Calculated properties

| crystal | space group | case | functional | remark | result |
|---|---|---|---|---|---|
| AlN (aluminum nitride) | - | native nitrogen interstitial (N_{i}), charge +2, spin 1/2, about C1 symmetry, nucleus: N with 1 N at 1.19 Å and 2 Al at 1.95 to 1.99 Å, part of the defect, 1.19 Å from the atom with the most spin | r²SCAN on HSE06 geometries | - | quadrupole coupling eQVzz/h of ¹⁴N 4.80 MHz; net spin on the atom (in its Voronoi cell) 0.267 electrons |
| amorphous Si3N4, surface groups: 4.3 NH2/nm² + 4.3 NH/nm² | - | reaction RuO4 → RuO4* (in which the surface's Si-N bond parts) at a full inhibitor layer of pivalic acid (bound by tBuCOOH + NH2* → C5H9O2* + NH3; 3.4 per nm²), 1.16 nm² cell | optB88-vdW//r²SCAN+rVV10 | not checked against measurements; a structure isn't fully relaxed; from a constrained structure, not a true saddle; its edge-sharing tetrahedra may be unusually reactive; its electronic state is in doubt; one patch of a glass that a learned potential made; other bonds change too; the slab has a lower form | activation barrier (from the adsorbed state) 4.20 eV |
| regular Ga-O bond near the a-HfO2/a-InGaZnO4 interface | - | 1.4 Å into the amorphous InGaZnO4 from interface 1, total charge 0, reaction: among the atoms of Ga-O + HF, a step that breaks Ga-O, In-O, In-O, In-O, In-F, In-O, In-O, Zn-O, Zn-O, O-Hf, O-Hf and Hf-O and forms Ga-F, Ga-O, Ga-O, Ga-O, In-O, In-O, In-O, In-O, Zn-O, O-Hf, Hf-O, Hf-O and Hf-H | HISS + transition-state theory with a kT/h prefactor | one path at one site in one model; a more direct path may be much lower; may include a change elsewhere in the stack; not checked against measurements | log10 of the zero-point-corrected forward rate per second (at 125 °C) -4.5; log10 of the zero-point-corrected forward rate per second (at 400 °C) 2.8 |
| H-capped silicon (100)-(2×1) surface, one H on each atom of the dimers | - | reaction B2H6 → B2H5* + H* (opening one of the surface's Si-Si bonds), 1.18 nm² cell, gas at 10 Pa | transition-state theory on HSE06-D3(BJ)//r²SCAN+rVV10 | r2SCAN+rVV10 missed its lab check on sticking probabilities; a lower path may exist; with estimated vibrations | log10 of the rate constant of the reaction from the adsorbed state in s⁻¹ (250 °C) -16.2 |
| clean α-MoO3(010) surface with an adsorbed Ru_4 cluster | - | lowest form found, unreacted with the surface | r²SCAN+rVV10 | this method missed its lab check | binding energy per atom against isolated adatoms (positive if bound) 0.75 eV; energy per atom relative to the bulk metal 2.13 eV; binding energy per atom against free atoms (positive if bound) 4.54 eV; energy to split into adsorbed clusters of 2 and 2 atoms 0.76 eV |
| amorphous phase of In-Ga-Zn-O with 4:2:3 cation stoichiometry | - | O atom (bonded to 1 In and 3 Zn at 2.00 to 2.21 Å), defect-free, quenched sample 2 | r²SCAN with semicore states | such values missed their lab check; a learned potential made the glass | quadrupole coupling C_Q of ¹⁷O -3.22 MHz |
| InGaZnO4 in the amorphous phase | - | O atom (bonded to 2 In, 1 Ga and 1 Zn at 1.95 to 2.27 Å), defect-free, quenched sample 6 | LAK on r²SCAN geometries | such values missed their lab check; a learned potential made the glass | quadrupole coupling C_Q of ¹⁷O 1.42 MHz |
| the C11b WSi2(110) / 4 atomic planes of bcc Ta(110) / C11b WSi2(110) junction | - | listed from the bottom up, matched at 3:7:3 surface cells, strained by up to 1.9%, each crystal's close-packed rows turned from the last one's by 6° then 6° | r²SCAN + Landauer transport | this method missed its lab check on sharp joins of pure metals; an idealized interface; sensitive to the cell, as the crystal has few channels | specific resistance 9.13 fΩ m²; mean electron reflection probability 54.4 %; Landauer conductance per area 0.05961 ×10¹⁵ S/m² |
| (0 0 1)/(-7 7 2) asymmetric [110] tilt boundary with a misorientation of 78.6° in CsCl-structured RuAl | - | - | r2SCAN meta-GGA | - | radius of the largest interstitial hole, to the nearest nucleus 2.22 Å |
| the gas-phase dissociative electron attachment e⁻ + Ti(NHMe)4 → Ti(NHMe)3 + NHMe⁻ | - | - | PBE0-D3(BJ)//ωB97X-D3(BJ) | not checked against measurements | thermochemical threshold energy at 0 K 3.08 eV |
| rutile TiO2 | P42/mnm | vacancy of Ti, charge -1, spin 1/2, about C1 symmetry, nucleus: O with 3 Ti at 1.95 to 1.97 Å, 3.45 Å from the atom with the most spin | r²SCAN on HSE06 geometries | this charge is never the stable one; the state is in doubt; in a test radical the isotropic part was over 25% off the all-electron value | isotropic ¹⁷O hyperfine coupling a -7.30 MHz; axial ¹⁷O hyperfine coupling b (A∥ = a + 2b) -3.97 MHz |
| bare TiN(100) | - | O atom (bonded to H, and to Ti of the surface) of intact adsorbed OH, coverage 0.86 per nm² | RPBE ΔSCF on r²SCAN+rVV10 geometries | its lab check passed, but had no case like this | core-level O 1s binding energy (from the Fermi level, calibrated to one measured line) 531.08 eV |
| diffusion of the Al vacancy along the coincidence interface of Al3Sc(111) with Si-terminated 3C-SiC(111) | - | matched at 4:13 surface cells, rotated by 13.9°, SiC strained by 4.1% and 4.1% | DFT (PBEsol) | the same calculation in r2SCAN missed its lab check; an idealized interface | migration barrier (along [10-1]) 1.19 eV; migration barrier (along [-12-1]) 1.19 eV; migration barrier in the easiest direction minus the bulk's 0.21 eV; migration barrier in the easiest direction minus the bulk's, plus the segregation energy -0.41 eV |
| Mg-doped zincblende GaN (12.5% cation substitution) with charge-compensating vacancies on 4.17% of the N sites | - | stress-free, one quasi-random Ga42Mg6N46 cell | r²SCAN+rVV10 | not checked against measurements | lattice constant a 4.533 Å |
| F migration at Rh(111) (toward the bulk) | - | 1.8 F atoms/nm², from its most stable site on the surface to that 2.15 to 4.3 Å deep | BEEF-vdW + harmonic transition-state theory on rescaled rev-vdW-DF2 geometries and vibrations | not checked against measurements; the saddle leads to a state with a displaced host atom | log10 of the rate constant in s⁻¹ (200 °C) -56.4; log10 of the rate constant in s⁻¹ (300 °C) -44.5; log10 of the rate constant in s⁻¹ (400 °C) -36.1 |
| GaAs (gallium arsenide) | #216 | in biaxial tension in (110), equal strains in the plane, free along its normal | r2SCAN meta-GGA | - | strain normal to the plane (at 0.8% biaxial strain) -0.4 %; strain normal to the plane (at 2% biaxial strain) -0.9 %; strain normal to the plane (at 4% biaxial strain) -1.6 %; strain normal to the plane (at 6% biaxial strain) -2.2 %; strain normal to the plane (at 8% biaxial strain) -2.7 %; strain normal to the plane (at 10% biaxial strain) -3.1 % |
| gas-phase reaction WCl5 + SiF(OH)(OSiH3)2 → W(OSiF(OSiH3)2)Cl4 + HCl | - | second reactant: a molecular model of a silanol beside a fluoride; surface modeled: silica | ωB97X-D3(BJ) | - | activation entropy at 298 K and 1 bar (from separated reactants, doublet path) -220.4 J/(mol K); zero-point contribution to the activation enthalpy (from separated reactants, doublet path) -6.2 kJ/mol |
| one Ca atom on free-standing nanoporous graphene with a pore made by removing one carbon hexagon, its 6 rim atoms replaced by N | - | - | r²SCAN+rVV10 | this method missed its lab check | binding energy (at its deepest site, against the free atom, positive if bound) 7.50 eV; energy relative to bulk Ca (at its deepest site) -5.26 eV; energy relative to an adatom on the pristine sheet (at its deepest site) -6.30 eV |
| amorphous SiO2 surface with an OH density of 4.1 nm⁻² | - | reaction [CH3O3S]* + HfCp(NMe2)3 → NMe2* + [CH3O3S]Hf(C5H5)(NMe2)2 (HfCp(NMe2)3 = (cyclopentadienyl)tris(dimethylamido)hafnium) at a full inhibitor layer of methanesulfonic acid (bound by MeSO3H + OH* → CH3SO3* + H2O; 3.4 per nm²), 1.45 nm² cell | rev-vdW-DF2//r²SCAN+rVV10 | not checked against measurements; one patch of a glass that a learned potential made; the slab has a lower form | reaction energy (from the separated reactants to the adsorbed products) -1.22 eV; reaction energy (from the separated reactants to the separated products) -0.47 eV |
| S atom elimination from WS2 upon gas-phase electron capture to leave the WS⁻ anion | - | - | B2GP-PLYP-D3(BJ)//ωB97X-D3(BJ) | not checked against measurements; a ground state's spin is unsure; spin-contaminated | thermochemical threshold energy at 0 K 3.96 eV |
| elementary step SiClCH3* → SiCH3* + Cl* over the silicon-terminated (021) facet of C49-phase TiSi2 (axis convention a < c < b) | - | - | rev-vdW-DF2 | this method missed its lab check | activation barrier from the adsorbed reactant 0.27 eV |
| [Au(H2O)4]³⁺ + C5H7O2⁻ ⇌ [Au(C5H7O2)(H2O)3]²⁺ + H2O in water | - | ligand, in any protonation state: acetylacetonate | DLPNO-CCSD(T)/CBS//B3LYP-D4 plus ωB97M-V/SMD solvation with no outer waters | the same calculation in ωB97M-V/SMD missed its lab check; the method's mean absolute error on like measurements is 9.5 log units; a structure keeps a stray imaginary mode | log10 of the binding constant at 25 °C 51.7 |
| GaN (gallium nitride) | - | zinc interstitial (Zn_{i}), charge +2, no free-carrier scattering, 1e20 defects/cm³, averaged over directions | PBEsol (partly with r²SCAN force constants) + T-matrix and Boltzmann transport | the same calculation in r2SCAN missed its lab check on dopants that give free carriers; the defect's scattering is probably a little low | lattice thermal conductivity at 200 K 139 W/(m K); lattice thermal conductivity at 400 K 73.7 W/(m K); lattice thermal conductivity at 600 K 53.2 W/(m K) |
| superlattice built from repeated rutile TiO2/ZrO2 (100) bilayers | - | 5 and 1 cation planes in turn, stress-free, space group P2, the ideal rutile cell's axes | DFT-LDA | not checked against measurements; the rutile cell can't hold a distortion that may lower it; functionals disagree on how polar it is; its symmetry isn't settled; undoped rutile TiO2 comes out much too soft | mean polar displacement of Ti along a 0.000 Å; mean polar displacement of Ti along b 0.000 Å; mean polar displacement of Ti along c 0.017 Å |
| tetragonal (P42/nmc) phase of Hf0.5Zr0.5O2 doped with Gd on 6.25% of cation sites, with 1.56% of the O sites vacant for charge compensation | - | clamped to the polar phase's (001) plane at +2% biaxial strain, in its own lowest orientation, one quasi-random Hf15Zr15Gd2O63 cell | r²SCAN+rVV10 | the tetragonal cell is distorted, and is tetragonal only on average | mean Bader charge of Gd 2.21 e; mean Bader charge of Hf 2.71 e; mean Bader charge of Zr 2.68 e; mean Bader charge of O -1.35 e |
| hydroxylated monoclinic ZrO2 (-111) surface with a bridging OH density of 4.5 nm⁻² | - | reaction O-H* + MoCl5 → O-MoCl4* + HCl at a full inhibitor layer of bis(dimethylamino)dimethylsilane (bound by SiMe2(NMe2)2 + H* → SiC4H12N* + C2H7N; 2.3 per nm²), less one molecule per cell,, 1.33 nm² cell, gas at 10 Pa | transition-state theory on r²SCAN+rVV10 | not checked against measurements; with estimated vibrations | Arrhenius activation energy of the reaction from the adsorbed state (400 °C) 1.74 eV; log10 of the prefactor of the reaction from the adsorbed state in s⁻¹ (400 °C) 13.6; log10 of the rate constant of the reaction from the adsorbed state in s⁻¹ (400 °C) 0.6; log10 of the reverse rate constant in s⁻¹ (400 °C) 3.4; log10 of the reaction probability per collision (400 °C) 0.0 |
| gas-phase reaction PBr → P + Br | - | - | ωB97M-V//PBE0-D3(BJ) | - | bond dissociation enthalpy at 298 K 267.4 kJ/mol; Gibbs energy of reaction at 298 K and 1 bar 241 kJ/mol; Gibbs energy of reaction at 500 K and 1 bar 222 kJ/mol; Gibbs energy of reaction at 700 K and 1 bar 203 kJ/mol |
| the aqueous equilibrium [Ru(C6H5N3)(H2O)5]²⁺ ⇌ [Ru(C6H4N3)(H2O)5]⁺ + H⁺ | - | ligand, in any protonation state: benzotriazole | PBE0-D3(BJ)/SMD//B3LYP-D4 with 12 explicit outer waters | the same calculation in ωB97M-V/SMD missed its lab check; the method's mean absolute error on like measurements is 2.2 log units | pKa at 25 °C 2.8 |
| the gas-phase reaction PdCp(allyl) → PdCp + allyl | - | - | PBE0-D3(BJ) | - | shortest Pd-C distance to the leaving ligand in the reactant 2.066 Å; longest Pd-C distance to the leaving ligand in the reactant 2.117 Å; total Wiberg-Mayer bond order to the leaving ligand 1.34; Bader charge on the leaving ligand in the reactant -0.06 e; electronic dissociation energy to unrelaxed fragments 358 kJ/mol |
| gas-phase reaction Si(SiH3)(NMe2)3 → Si(SiH3)(NMe2)2 + NMe2 | - | - | r²SCAN-D4//PBE0-D3(BJ) | not checked against measurements | bond dissociation enthalpy at 298 K 349.0 kJ/mol |
| monoclinic (P21/c) Hf0.5Zr0.5O2 with Sc on 6.25% of the cation sites and compensating vacancies on 1.56% of the O sites | - | clamped to the polar phase's (111) plane at +3% biaxial strain, in its own lowest orientation, one quasi-random Hf15Zr15Sc2O63 cell | r²SCAN+rVV10 | - | effective coordination number of O 3.4; mean bond length of O 2.131 Å |
| amorphous In-Ga-Zn oxide (In:Ga:Zn = 1:3:6) | - | O atom (bonded to 2 Ga and 2 Zn; 2.86 Å from the defect) at an O vacancy holding one H (charge +1; as H on metal; the missing O was bonded to 1 In, 1 Ga and 1 Zn; nearest metals Ga at 2.0 Å, Zn at 2.3 Å, In at 2.7 Å, Zn at 3.3 Å and Zn at 3.5 Å) | r2SCAN meta-GGA | such values missed their lab check; a learned potential made the glass; includes a lasting rearrangement of the glass | quadrupole coupling C_Q of ¹⁷O -1.90 MHz; field-gradient asymmetry η 0.57 |